Simulation summary

## Cu12SbAs3 [R3c], (10-11) surface
RPBE results
adsorption energy of H by RPBE: -0.25 eV
adsorption energy of CH3 by RPBE: 0.77 eV
adsorption energy of H less that of CH3 by RPBE: -1.02 eV

## Zn8Mg3SiTe12 (010) [No. 1]
r2SCAN results
surface energy: 0.18 J/m²

## Ga2RhZr6 [No. 189]
r2SCAN results
volume: 20.4 Å³ per atom

## Sc6PtCl10 [No. 2]
r2SCAN+rVV10 results
density: 3.43 g/cm³
energy above competing phases: 1 meV/atom
cohesive energy: 4.78 eV/atom

## VCuK2Se4 [No. 70]
r2SCAN+rVV10 results
density: 3.93 g/cm³
energy above competing phases: 16 meV/atom
cohesive energy: 3.74 eV/atom

## Mg2Cu3Si [P4132]
r2SCAN results
formation energy: -0.23 eV per atom

## CaSi4O9 [No. 12]
HSE06 results
calculated band gap: 6.44 eV

## AlInP2 [No. 122]
HSE06 with spin-orbit coupling where it matters, at 300 K results
density-of-states mass of the holes in HSE06: 0.96 mₑ

## Co2FeB (120) [No. 62]
r2SCAN results
work function: 4.49 eV

## Ge2Si3 [No. 92]
HSE06 results
calculated band gap: 1.89 eV

## AlMnTa (010) [No. 63]
r2SCAN results
surface energy: 2.44 J/m²

## ReW3La3SrN12 [No. 146]
r2SCAN results
density: 9.01 g/cm³
energy above competing phases: 37 meV/atom

## Ti7F27 [No. 1]
r2SCAN+U+rVV10 results
calculated band gap: 0.66 eV

## W8Sb16O47Se [No. 1]
r2SCANh results
formation energy: -1.75 eV per atom

## Sr2SF2 [No. 139]
HSE06 results
calculated least direct gap: 4.79 eV

## HAsO3 [P-1]
HSE06 results
calculated band gap: 4.92 eV

## SnCa6O8 [No. 225]
r2SCAN results
binding energy of a hydrogen-like donor: 65.0 meV
orbital radius of a hydrogen-like donor: 10.0 Å
static permittivity that screens a point charge: 11.1

## AlTi15O32 [P-4m2]
r2SCAN+U results
formation energy: -3.24 eV per atom

## Pt2PdY (101) [No. 123]
LDA results
surface energy: 2.14 J/m²

## Mg8Bi2Te5 [No. 119]
r2SCAN results
electronic permittivity by r2SCAN: 6.35

## CoFe2Mn (100) [No. 139]
r2SCAN results
surface energy: 2.50 J/m²

## Sc2OsSi [F-43m]
r2SCAN+rVV10 results
magnetic moment: 0.00 μB per atom

## Co2Te3O12 [Cmm2]
HSE06 results
calculated least direct gap: 1.72 eV

## Pd3Ta (021) [No. 59]
r2SCAN results
work function: 4.66 eV